Calculated properties

With LDA, we obtain for the (001) surface of Pd (space group Fm-3m) (9.8 Å film) a computed band-gap energy of 0.00 eV. In experiments on bulk Pd (Fm-3m), the band gap is 0 eV (a metal, no gap).